At the a mean-field microkinetic model on optB88-vdW//rev-vdW-DF2 (worse than guessing on published processes) level, thermal ALD of Rh on Rh(211) from Rh(C2H4)2(acac), then O2 (doses: 10 Pa for 2 s then 100 Pa for 10 s, with 5 s purges, acac: acetylacetonate) (remark: this model missed its lab check; every site acts as a step edge in the model; the model has no sink for the precursor's carbon, so any that stays limits growth; saturation is unsure, as dense layers rebuild the surface) shows a lowest temperature of the ALD window (scanned from 50 to 400 °C) of 100 °C.
According to a mean-field microkinetic model on r2SCAN+rVV10//rev-vdW-DF2 (worse than guessing on published processes), thermal ALD of NiSi2 on Si-terminated NiSi2(111) using NiCl2(TMEDA) followed by Si3H8 (doses: 10 Pa for 2 s then 100 Pa for 10 s, with 5 s purges, tmeda: tetramethylethylenediamine) (remark: this model missed its lab check; growth from the precursor alone may be false; the model has no sink for the precursor's carbon, so any that stays limits growth; some by-products' volatility is assumed; the precursor may be bound too weakly, as this method favours another spin; saturation is unsure, as dense layers rebuild the surface; a dose's limit may be the assumed depth at some temperatures) has a lowest temperature of the ALD window (scanned from 50 to 400 °C) of 200 °C.
According to a mean-field microkinetic model on RPBE//rev-vdW-DF2 (worse than guessing on published processes), three-step thermal ALD of Ru (RuCp(CO)2CH3/O3/H2) on the Ru(0001) surface (doses: 10 Pa for 2 s then 100 Pa for 10 s then 100 Pa for 10 s, with 5 s purges) (remark: this model missed its lab check; the model has no sink for the precursor's carbon, so any that stays limits growth) has a lowest temperature of the ALD window (scanned from 50 to 400 °C) of 200 °C.
According to a mean-field microkinetic model on optB88-vdW//rev-vdW-DF2 (worse than guessing on published processes), thermally driven atomic layer deposition of RhSi on RhSi(011) (MnP prototype, b < a < c, Si termination) with the [Rh(η5-C5H5)(CO)2] half-cycle followed by the Si3H8 half-cycle (doses: 10 Pa for 2 s then 100 Pa for 10 s, with 5 s purges) (remark: this model missed its lab check; the model has no sink for the precursor's carbon, so any that stays limits growth) has a lowest temperature of the ALD window (scanned from 50 to 400 °C) of 375 °C.
At the a mean-field microkinetic model on RPBE//rev-vdW-DF2 (worse than guessing on published processes) level, thermal ALD of molybdenum on Mo(110) with MoF5 as the precursor, followed by HI and then H2 (doses: 10 Pa for 2 s then 100 Pa for 10 s then 100 Pa for 10 s, with 5 s purges) (remark: this model missed its lab check) shows a lowest temperature of the ALD window (scanned from 50 to 400 °C) of 250 °C and a highest temperature of the ALD window (scanned from 50 to 400 °C) of 400 °C.
According to a mean-field microkinetic model on optB88-vdW//rev-vdW-DF2 (worse than guessing on published processes), thermal ALD of Ir on Ir(111) using sequential pulses of (MeCp)Ir(CHD), O3 and H2 (doses: 10 Pa for 2 s then 100 Pa for 10 s then 100 Pa for 10 s, with 5 s purges, chd: 1,3-cyclohexadiene) (remark: this model missed its lab check; the model has no sink for the precursor's carbon, so any that stays limits growth) has a lowest temperature of the ALD window (scanned from 50 to 400 °C) of 100 °C.
At the a mean-field microkinetic model on r2SCAN+rVV10//rev-vdW-DF2 (worse than guessing on published processes) level, TiSi2 growth on silicon-terminated C49-TiSi2(021) (indexed with a < c < b) by thermal ALD with sequential TiBr4 and Si2H6 pulses (doses: 10 Pa for 2 s then 100 Pa for 10 s, with 5 s purges) (remark: this model missed its lab check; some by-products' volatility is assumed) shows a lowest temperature of the ALD window (scanned from 50 to 400 °C) of 325 °C and a highest temperature of the ALD window (scanned from 50 to 400 °C) of 400 °C.
According to a mean-field microkinetic model on r2SCAN+rVV10//rev-vdW-DF2 (worse than guessing on published processes), thermal ALD of RhAl on Al/Rh-terminated RhAl(110) using Rh(CH2CHCH2)(CO)2, Al(CH3)3 and H2 in sequence (doses: 10 Pa for 2 s then 100 Pa for 10 s then 100 Pa for 10 s, with 5 s purges) (remark: this model missed its lab check; the model has no sink for the precursor's carbon, so any that stays limits growth) has a lowest temperature of the ALD window (scanned from 50 to 400 °C) of 300 °C.